Computed values

Task: estimate the RPBE + defect scattering theory result for In_Ti in Si₂Ti [Fddd, No. 70] (lattice parameters ordered a < b < c) (remark: not checked against measurements).
Answer: orientationally averaged specific residual resistivity (dilute limit) 38.0 μΩ cm per at.%